{"compound": "Ru(0001) with O adatoms occupying 25% of the hcp hollow sites in a (2×2) array", "system": "reaction aniline → C6H6N* + H* (by C-H scission, on the surface's metal atoms), simulation cell cross-section 1.01 nm²", "method": "optB88-vdW//r2SCAN+rVV10", "remark": "not checked against measurements", "reaction energy (from the separated reactants to the adsorbed products, with the surface annealed) [eV]": -0.97}